amorphous InGaZnO4 of low density (5.24 g/cm³), O atom (bonded to 1 In, 1 Ga and 1 Zn at 1.85 to 2.17 Å), defect-free, quenched sample 8 by DFT (r2SCAN) (remark: such values missed their lab check; a learned potential made the glass) => C_Q (e²qQ/h) of ¹⁷O 4.57 MHz, quadrupole asymmetry parameter η 0.40
non-crystalline In–Ga–Zn oxide with [In]:[Ga]:[Zn] = 2:3:1, O atom (bonded to 2 In and 1 Ga; 2.55 Å from the defect) at an O vacancy holding one H (charge -1; as H on metal; the missing O was bonded to 1 In and 2 Ga; nearest metals Ga at 2.0 Å, In at 2.1 Å, Ga at 2.2 Å, Ga at 2.6 Å and Ga at 3.4 Å) by DFT (r2SCAN) (remark: such values missed their lab check; a learned potential made the glass; it may ionize in a larger cell; metals trap two of the electrons, and in HSE06 such forms are almost never as stable as charge +1) => C_Q (e²qQ/h) of ¹⁷O 5.00 MHz, quadrupole asymmetry parameter η 0.41